First-principles data

## ScTaC2 (space group R-3m), N_{C}, substitution level 1/14
DFT-PBEsol results
density of states within about 0.4 eV of the Fermi level: 0.155 states/eV per atom